ordered GaSb₀.₈₇₅P₀.₁₂₅ (space group #156) by BEEF-vdW -> ΔEf -0.17 eV per atom
HgTeCl (space group #2) by rVV10 (remark: without LO-TO splitting) -> highest optical phonon frequency at Γ 199 1/cm